Calculated properties

Within Boltzmann equation in r²SCAN, LN-type zinc metatitanate (temperature: 300) is found to have an average lattice thermal conductivity at 300 K (r2SCAN) of 5.3 W/m-K.

Ag3Na2CsP2 (R-3m) (temperature: 300) was studied in Boltzmann equation in r²SCAN, where its average lattice thermal conductivity at 300 K (r2SCAN) equals 0.62 W/m-K.

Within Boltzmann equation in r²SCAN, sulvanite VCu3S4 (P-43m) (temperature: 300) is found to have an average lattice thermal conductivity at 300 K (r2SCAN) of 8.8 W/m-K, a minimum principal component of κ_ph(300 K) from the BTE at the r²SCAN level of 8.78 W/m-K, a lattice thermal conductivity anisotropy ratio κ_max/κ_min at 300 K (BTE, r2SCAN) of 1.00, a mean relative spectral width of the phonon modes at 300 K from Boltzmann transport theory at the r²SCAN level of 1.7 % and a relative coherence contribution to the lattice thermal conductivity at 300 K (BTE, r2SCAN) of 1 %.

Within Boltzmann equation in r²SCAN, KTaP2O8 (C2/c) (temperature: 300) is found to have an average lattice thermal conductivity at 300 K (r2SCAN) of 0.95 W/m-K, a minimum principal component of κ_ph(300 K) from the BTE at the r²SCAN level of 0.49 W/m-K, a lattice thermal conductivity anisotropy ratio κ_max/κ_min at 300 K (BTE, r2SCAN) of 2.59, a mean relative spectral width of the phonon modes at 300 K from Boltzmann transport theory at the r²SCAN level of 6.7 % and a relative coherence contribution to the lattice thermal conductivity at 300 K (BTE, r2SCAN) of 33 %.

AlScF6 (R-3) (temperature: 300) was studied in Boltzmann equation in r²SCAN, where its average lattice thermal conductivity at 300 K (r2SCAN) equals 5.7 W/m-K.

Within Boltzmann equation in r²SCAN, Li4WO5 (P-1) (temperature: 300) is found to have an average lattice thermal conductivity at 300 K (r2SCAN) of 2.3 W/m-K, a minimum principal component of κ_ph(300 K) from the BTE at the r²SCAN level of 1.99 W/m-K, a lattice thermal conductivity anisotropy ratio κ_max/κ_min at 300 K (BTE, r2SCAN) of 1.41, a mean relative spectral width of the phonon modes at 300 K from Boltzmann transport theory at the r²SCAN level of 6.5 % and a relative coherence contribution to the lattice thermal conductivity at 300 K (BTE, r2SCAN) of 29 %.

Within Boltzmann equation in r²SCAN, Ba2Mg(BO3)2 (R-3m) (temperature: 300) is found to have an average lattice thermal conductivity at 300 K (r2SCAN) of 3.22 W/m-K, a minimum principal component of κ_ph(300 K) from the BTE at the r²SCAN level of 2.22 W/m-K, a lattice thermal conductivity anisotropy ratio κ_max/κ_min at 300 K (BTE, r2SCAN) of 1.68, a mean relative spectral width of the phonon modes at 300 K from Boltzmann transport theory at the r²SCAN level of 2.7 % and a relative coherence contribution to the lattice thermal conductivity at 300 K (BTE, r2SCAN) of 11 %.

Y2O3 (yttria) (Pbcn) (temperature: 300) was studied in Boltzmann equation in r²SCAN, where its average lattice thermal conductivity at 300 K (r2SCAN) equals 8.56 W/m-K, its minimum principal component of κ_ph(300 K) from the BTE at the r²SCAN level equals 8.10 W/m-K, its lattice thermal conductivity anisotropy ratio κ_max/κ_min at 300 K (BTE, r2SCAN) equals 1.13 and its relative coherence contribution to the lattice thermal conductivity at 300 K (BTE, r2SCAN) equals 6 %. Experiment gives Y2O3 (Ia-3) a thermal conductivity of 13.5 W/(m K) (approximate value).

Within Boltzmann equation in r²SCAN, RbNbP2O8 (R-3) (temperature: 300) is found to have an average lattice thermal conductivity at 300 K (r2SCAN) of 1.3 W/m-K, a minimum principal component of κ_ph(300 K) from the BTE at the r²SCAN level of 0.57 W/m-K, a lattice thermal conductivity anisotropy ratio κ_max/κ_min at 300 K (BTE, r2SCAN) of 2.93, a mean relative spectral width of the phonon modes at 300 K from Boltzmann transport theory at the r²SCAN level of 4.6 % and a relative coherence contribution to the lattice thermal conductivity at 300 K (BTE, r2SCAN) of 22 %.

Within Boltzmann equation in r²SCAN, WZn3N4 (P63mc) (temperature: 300) is found to have an average lattice thermal conductivity at 300 K (r2SCAN) of 38.3 W/m-K, a minimum principal component of κ_ph(300 K) from the BTE at the r²SCAN level of 34.66 W/m-K, a lattice thermal conductivity anisotropy ratio κ_max/κ_min at 300 K (BTE, r2SCAN) of 1.31, a mean relative spectral width of the phonon modes at 300 K from Boltzmann transport theory at the r²SCAN level of 0.5 % and a relative coherence contribution to the lattice thermal conductivity at 300 K (BTE, r2SCAN) of 1 %.

CuTbTe2 (P3m1) (temperature: 300) was studied in Boltzmann equation in r²SCAN, where its average lattice thermal conductivity at 300 K (r2SCAN) equals 3.42 W/m-K, its minimum principal component of κ_ph(300 K) from the BTE at the r²SCAN level equals 2.83 W/m-K, its lattice thermal conductivity anisotropy ratio κ_max/κ_min at 300 K (BTE, r2SCAN) equals 1.31, its mean relative spectral width of the phonon modes at 300 K from Boltzmann transport theory at the r²SCAN level equals 2.1 % and its relative coherence contribution to the lattice thermal conductivity at 300 K (BTE, r2SCAN) equals 2 %.

Ca3UO6 (tricalcium uranate) (P21/c) (temperature: 300) was studied in Boltzmann equation in r²SCAN, where its average lattice thermal conductivity at 300 K (r2SCAN) equals 1.6 W/m-K, its minimum principal component of κ_ph(300 K) from the BTE at the r²SCAN level equals 1.46 W/m-K, its lattice thermal conductivity anisotropy ratio κ_max/κ_min at 300 K (BTE, r2SCAN) equals 1.20, its mode-averaged phonon linewidth normalized by frequency at 300 K with the r2SCAN meta-GGA equals 7.6 % and its relative coherence contribution to the lattice thermal conductivity at 300 K (BTE, r2SCAN) equals 39 %.

Within Boltzmann equation in r²SCAN, CaTh(PO4)2 (calcium thorium phosphate) (Pc) (temperature: 300) is found to have an average lattice thermal conductivity at 300 K (r2SCAN) of 2.44 W/m-K, a minimum principal component of κ_ph(300 K) from the BTE at the r²SCAN level of 1.96 W/m-K, a lattice thermal conductivity anisotropy ratio κ_max/κ_min at 300 K (BTE, r2SCAN) of 1.60, a mode-averaged phonon linewidth normalized by frequency at 300 K with the r2SCAN meta-GGA of 2.1 % and a relative coherence contribution to the lattice thermal conductivity at 300 K (BTE, r2SCAN) of 15 %.

Within Boltzmann equation in r²SCAN, Li4MgWN4 (Pmmn) (temperature: 300) is found to have an average lattice thermal conductivity at 300 K (r2SCAN) of 10.5 W/m-K, a minimum principal component of κ_ph(300 K) from the BTE at the r²SCAN level of 7.91 W/m-K, a lattice thermal conductivity anisotropy ratio κ_max/κ_min at 300 K (BTE, r2SCAN) of 1.54, a mean relative spectral width of the phonon modes at 300 K from Boltzmann transport theory at the r²SCAN level of 1.4 % and a relative coherence contribution to the lattice thermal conductivity at 300 K (BTE, r2SCAN) of 4 %.

Zn2SnGeN4 (Pmn21) (temperature: 300) was studied in Boltzmann equation in r²SCAN, where its average lattice thermal conductivity at 300 K (r2SCAN) equals 45.1 W/m-K, its minimum principal component of κ_ph(300 K) from the BTE at the r²SCAN level equals 39.18 W/m-K, its lattice thermal conductivity anisotropy ratio κ_max/κ_min at 300 K (BTE, r2SCAN) equals 1.24, its mean relative spectral width of the phonon modes at 300 K from Boltzmann transport theory at the r²SCAN level equals 0.6 % and its relative coherence contribution to the lattice thermal conductivity at 300 K (BTE, r2SCAN) equals 0.0 %.

TlAl3B4O12 (R32) (temperature: 300) was studied in Boltzmann equation in r²SCAN, where its average lattice thermal conductivity at 300 K (r2SCAN) equals 9.7 W/m-K, its minimum principal component of κ_ph(300 K) from the BTE at the r²SCAN level equals 9.62 W/m-K, its lattice thermal conductivity anisotropy ratio κ_max/κ_min at 300 K (BTE, r2SCAN) equals 1.02, its mean relative spectral width of the phonon modes at 300 K from Boltzmann transport theory at the r²SCAN level equals 1.0 % and its relative coherence contribution to the lattice thermal conductivity at 300 K (BTE, r2SCAN) equals 6 %.